{"formula": "the reaction HCOOH* → COOH* + H* on Ir(111) precovered with 2.9 CH2CHCH2 per nm²", "case": "1.03 nm² cell", "xc": "rev-vdW-DF2", "remark": "not checked against measurements", "reaction energy (each species adsorbed separately) [eV]": -0.77}
{"formula": "NH3* + F* → NH2* + HF* on Rh(111) predosed to 11.9 F per nm²", "case": "surface cell area 1.01 nm²", "xc": "r2SCAN+rVV10//rev-vdW-DF2", "remark": "not checked against measurements; an adsorbed state may be short-lived; the layer rearranges into a higher form than its reference, and a lower one may exist; the slab's lower magnetic state isn't used", "reaction energy (each species adsorbed separately) [eV]": -0.17}
{"formula": "Si(111), with one H on each top Si atom", "case": "etch step (*Si)SiBr3 + HBr(g) → *SiH + SiBr4(g) (HBr breaking the last Si-Si back bond; once the site has reacted with 2 HBr), 1.15 nm² cell", "xc": "RPBE//r2SCAN+rVV10", "remark": "not checked against measurements; may include the relief of strain in an etched pit", "reaction energy (from the separated reactants to the separated products) [eV]": -2.02, "reaction energy (from the separated reactants to the adsorbed products, before desorption) [eV]": -1.81, "desorption energy of the gaseous product [eV]": -0.21}
{"formula": "the reaction NiI* → Ni* + I* on Al-terminated Ni2Al3(10-11)", "xc": "optB88-vdW//rev-vdW-DF2", "remark": "this method puts whole depositions too far uphill", "reaction energy (each species adsorbed separately) [eV]": 0.24}
{"formula": "amorphous SiO2 with a surface OH density of 4.1 nm⁻²", "case": "reaction O-H* + O-BH2* → (O)2BH* + H2 (later ligand exchange; following O-H* + BH3 → O-BH2* + H2; the grafted B is bonded to one O and one OH of the surface), 1.45 nm² supercell", "xc": "RPBE//r2SCAN+rVV10", "remark": "not checked against measurements; one patch of a glass that a learned potential made", "reaction energy (to the separated products) [eV]": -1.23, "reaction energy (to the adsorbed products, before desorption) [eV]": -1.21, "desorption energy of the gaseous product [eV]": -0.02}
{"formula": "dissociation of adsorbed RuH2(PF3)4 into adsorbed RuH(PF3)4 and H on the Al/Ru-terminated RuAl(110) surface", "xc": "optB88-vdW//rev-vdW-DF2", "remark": "this method puts whole depositions too far uphill; a pose with a barely broken bond is lower", "reaction energy (each species adsorbed separately) [eV]": -1.88}
{"formula": "the reaction CH3C(CH)O* → CH3CO* + CH* on Pt(111)", "xc": "RPBE//rev-vdW-DF2", "remark": "not checked against measurements", "reaction energy (each species adsorbed separately) [eV]": -0.52}
{"formula": "reaction HfCp(NH)Cl* → HfCpCl* + NH* on Hf/N-terminated HfN(100)", "xc": "RPBE//rev-vdW-DF2", "remark": "this method puts whole depositions too far uphill", "reaction energy (each species adsorbed separately) [eV]": 1.38}
{"formula": "CH3F(ads) → CH3(ads) + F(ads) on C54-TiSi2(131) (Si/Ti termination, a < b < c)", "xc": "rev-vdW-DF2", "remark": "not checked against measurements", "reaction energy (each species adsorbed separately) [eV]": -2.17}
{"formula": "amorphous Si3N4 with 4.3 NH2 and 4.3 NH per nm²", "case": "reaction NH2* + H2S → SH* + NH3 (surface group's replacement), 1.16 nm² supercell", "xc": "rev-vdW-DF2//r2SCAN+rVV10", "remark": "not checked against measurements; its edge-sharing tetrahedra may be unusually reactive; one patch of a glass that a learned potential made; the by-product is still bonded", "reaction energy (from the separated reactants to the adsorbed products, before desorption) [eV]": 0.16}
{"formula": "the reaction SiHN(C(CH3)(NCH3))(CH3)* → SiN(C(CH3)(NCH3))(CH3)* + H* on Ni/Si-terminated NiSi(010) (axes b < a < c)", "xc": "optB88-vdW//rev-vdW-DF2", "remark": "not checked against measurements", "reaction energy (each species adsorbed separately) [eV]": -0.16}
{"formula": "reaction Al(C2H5)(Cp)* → Al(C2H5)* + (Cp)* on Al/Cu-terminated η2-CuAl(001) (axes b < c < a)", "xc": "r2SCAN+rVV10//rev-vdW-DF2", "remark": "this method puts whole depositions too far uphill", "reaction energy (each species adsorbed separately) [eV]": -0.30}
{"formula": "H2O* → OH* + H* on Ru(0001) precovered with 11.8 F/nm²", "case": "surface cell area 1.02 nm²", "xc": "rev-vdW-DF2", "remark": "not checked against measurements", "reaction energy (each species adsorbed separately) [eV]": 1.53}
{"formula": "otherwise H-covered Ge(001) with a (2×1) reconstruction", "case": "reaction C2H5* → H* + C2H4(g) (β-hydride elimination; the group's β H atom goes to the Ge atom that bore the alkyl) at the two atoms of one dimer (Ge-C2H5 and Ge-H), 2.56 nm² surface cell", "xc": "HSE06-D3(BJ)//r2SCAN+rVV10", "remark": "not checked against measurements; other bonds change too", "reaction energy (to the separated products) [eV]": 2.86, "reaction energy (to the adsorbed products, before desorption) [eV]": 2.63, "desorption energy of the gaseous product [eV]": 0.23}